Task: estimate the DFT (r2SCAN) result for Ca1 Mg5 S6 in C2/m, #12.
Answer: highest phonon frequency ω_max 406 1/cm, maximum longitudinal phonon frequency at the Gamma point 406 1/cm, average phonon wavenumber 221 1/cm, Debye temperature θD from the average phonon frequency 423 K, widest phononic band gap 0 1/cm and energy of zero-point lattice vibrations 41.0 meV/atom